Computed values

When Na substituting for Ge (site 1 of 3) in CaGe2O5 (space group P-1) (1 in 8) is calculated with PBEsol, the energy of substitution is 6.9 eV.
When P_{Se} (6-fold site) in Bi₃Se₄ (space group R-3m) (1 in 16) is calculated with LDA, the energy of substitution is 0.5 eV.
We ran vdW-DF2 on Pb substituting for Ga (site 2 of 2) in Rh4CuZnGa2 (space group P4/mmm) (1 in 8) (remark: doubtful: it includes the strain energy of another functional's geometry) and found that its energy of substitution is 1.7 eV.
When In substituting for Mg in Mg2HfPd9 (space group P4/mmm) (1 in 4) is calculated with r2SCAN+SOC, the energy of substitution is -0.2 eV.